Compound, Space group, System, Theory, WF [eV]
Au4 Mn1, I4/m, "(101)-oriented surface, outermost layer Mn, subsurface Au", DFT (r2SCAN), 3.96
Co1 Pt8, I4/mmm, "(301)-oriented surface, outermost layer Co1 Pt8, subsurface Co1 Pt8", DFT (r2SCAN), 5.55
AgInSe2, R-3m, "(0001) surface, ending in half a plane of Ag over Se", DFT (r2SCAN), 4.33
C1 Sc3, R-3m, "(10-11)-oriented surface, outermost layer Sc, subsurface Sc and C", DFT (r2SCAN), 3.10
Se1 Si1 Th1, I4/mmm, "(101)-oriented surface, outermost layer a half-occupied layer of Si, subsurface Se", DFT (r2SCAN), 4.33
ullmannite-type PdSbSe, -, "(110)-oriented surface, outermost layer Se, subsurface Pd2SbSe", DFT (r2SCAN), 5.14
Sc2MgZr, P4/mmm, "(101) surface, ending in Sc over Mg", DFT (r2SCAN), 3.26
Eu1 P2 Pd2, I4/mmm, "(101)-oriented surface, outermost layer Pd, subsurface P", DFT (r2SCAN), 4.82